DFT results

Q: What does r2SCAN+rVV10 give for Ba2AlSnS5 (barium aluminum tin sulfide) in Cmc2_1?
A: The Ba 5d contribution to N(EF) in states per eV per Ba atom is 0.046, the Al 3p contribution to N(EF) in states per eV per Al atom is 0.013, the Sn 5s contribution to N(EF) in states per eV per Sn atom is 0.39, the Sn 5p contribution to N(EF) in states per eV per Sn atom is 0.052 and the S 3p contribution to N(EF) in states per eV per S atom is 0.13.

Task: estimate the r2SCAN+rVV10 result for Ca7As3N2 in Cmmm.
Answer: Ca 3d contribution to N(EF) in states per eV per Ca atom 0.12, As 4s contribution to N(EF) in states per eV per As atom 0.025, As 4p contribution to N(EF) in states per eV per As atom 0.98 and N 2p contribution to N(EF) in states per eV per N atom 0.31

Q: What does DFT (r2SCAN) give for HfTaCr4 in F-43m?
A: The Hf 5d contribution to N(EF) in states per eV per Hf atom is 0.24, the Ta 5d contribution to N(EF) in states per eV per Ta atom is 0.26 and the Cr 3d contribution to N(EF) in states per eV per Cr atom is 0.58.

Q: What does DFT (r2SCAN) give for Ca2Mg2GeSi in P-6m2?
A: The Ca 3d contribution to N(EF) in states per eV per Ca atom is 0.14, the Ge 4s contribution to N(EF) in states per eV per Ge atom is 0.005, the Ge 4p contribution to N(EF) in states per eV per Ge atom is 0.084 and the Si 3p contribution to N(EF) in states per eV per Si atom is 0.085.

Task: estimate the DFT (r2SCAN) result for Nb6VAu intermetallic in Cmmm.
Answer: Nb 4d contribution to N(EF) in states per eV per Nb atom 0.79, V 3d contribution to N(EF) in states per eV per V atom 1.14 and Au 5d contribution to N(EF) in states per eV per Au atom 0.29

Task: estimate the DFT (r2SCAN) result for MgMnGa2 in P4/mmm.
Answer: Mn 3d contribution to N(EF) in states per eV per Mn atom 0.40, Ga 4s contribution to N(EF) in states per eV per Ga atom 0.062 and Ga 4p contribution to N(EF) in states per eV per Ga atom 0.28

Task: estimate the DFT (r2SCAN) result for Zr3Pd2PtGa3 intermetallic in P-6.
Answer: Zr 4d contribution to N(EF) in states per eV per Zr atom 0.69, Pd 4d contribution to N(EF) in states per eV per Pd atom 0.14, Pt 5d contribution to N(EF) in states per eV per Pt atom 0.18, Ga 4s contribution to N(EF) in states per eV per Ga atom 0.021 and Ga 4p contribution to N(EF) in states per eV per Ga atom 0.20

Q: What does DFT (r2SCAN) give for Ga5Sn intermetallic in Cmmm?
A: The Ga 4s contribution to N(EF) in states per eV per Ga atom is 0.10, the Ga 4p contribution to N(EF) in states per eV per Ga atom is 0.23, the Sn 5s contribution to N(EF) in states per eV per Sn atom is 0.081 and the Sn 5p contribution to N(EF) in states per eV per Sn atom is 0.31.